Simulation summary

Task: estimate the HSEsol result for the (11-20) rhombohedral Ca4MgTe5 surface (space group R-3m, rhombohedral) (d_slab = 8.8 Å).
Answer: theoretical band gap 2.48 eV

Q: What does HISS give for the (010) monoclinic Pt3Pd2Ga surface (space group C2/m, monoclinic) (d_slab = 8.4 Å)?
A: The theoretical band gap is 0.00 eV.

Q: What does MS-B86bl give for a (110) film of Li2CdSb (about 7 Å thick)?
A: The theoretical band gap is 0.00 eV.

Task: estimate the r2SCAN result for the (010) monoclinic MgCd3SSe3 surface (space group Cm, monoclinic) (d_slab = 10.6 Å).
Answer: theoretical band gap 2.21 eV

Q: What does r²SCAN+SOC give for the (110) tetragonal HfZrAuAg surface (space group P4mm, tetragonal) (d_slab = 7.3 Å)?
A: The theoretical band gap is 0.00 eV.

Task: estimate the HSE06+D3(BJ) result for a nanosheet of orthorhombic WReSe4 (space group Pmmn, orthorhombic) (1-layer slab).
Answer: theoretical band gap 0.00 eV

Q: What does MS-PBEl give for the (10-10) trigonal Pb5CdS6 surface (space group P-3m1, trigonal) (d_slab = 3.6 Å)?
A: The theoretical band gap is 1.10 eV.

As measured, bulk ZnAs2 (P21/c) has a band gap of 0.92 eV.
Q: What does HSE06 give for the (001) tetragonal zinc diarsenide surface (space group P43212, tetragonal) (d_slab = 14.5 Å)?
A: The theoretical band gap is 1.84 eV.

Q: What does HSE06 give for the (110) cubic plutonium telluride surface (space group Fm-3m, cubic) (d_slab = 6.5 Å)?
A: The theoretical band gap is 0.00 eV.

Q: What does TM give for MgScGa (space group F-43m)?
A: The theoretical band gap is 0.00 eV.

Q: What does HSE03+SOC give for the (100) tetragonal LaRuGe3 surface (space group I4mm, tetragonal) (d_slab = 6.6 Å)?
A: The theoretical band gap is 0.00 eV.

Q: What does HSE03 give for trigonal caesium hexafluoroplatinate(IV) (space group P-3m1, trigonal)?
A: The theoretical band gap is 4.66 eV.

Q: What does HSE06 give for rhombohedral KLiTlSb (space group R3m, rhombohedral)?
A: The theoretical band gap is 0.61 eV.

Q: What does HISS give for the (101) tetragonal V5S4 surface (space group I4/m, tetragonal) (d_slab = 5.9 Å)?
A: The theoretical band gap is 0.00 eV.

Q: What does r2SCAN give for the (100) surface of Sc4CS3 (space group I4/mmm) (10.1 Å film)?
A: The theoretical band gap is 0.00 eV.

Q: What does PBEsol give for a (110)-oriented slab of LaScAgGa (≈13 Å thick, Ga → In substitution at the outermost Ga sites)?
A: The theoretical band gap is 0.00 eV.